Calculated properties

r²SCAN predicts that Hf migration in bulk Rh (remark: this method missed its lab check) has an energy of the substitutional Hf above the most stable state of Hf there of 0.00 eV and an energy of the pair of substitutional Hf and a vacancy on Rh sites above the most stable state of Hf there of 1.66 eV.

GGA-PBEsol gives Hf migration in bulk Cu (remark: the same calculation in r2SCAN missed its lab check) an energy of the substitutional Hf above the most stable state of Hf there of 0.00 eV and an energy of the pair of substitutional Hf and a vacancy on Cu sites above the most stable state of Hf there of 1.04 eV.

GGA-PBEsol gives Hf diffusion in bulk hcp Ru (remark: the same calculation in r2SCAN missed its lab check) an energy of the substitutional Hf above the most stable state of Hf there of 0.00 eV and an energy of the pair of substitutional Hf and a vacancy on Ru sites above the most stable state of Hf there of 2.69 eV.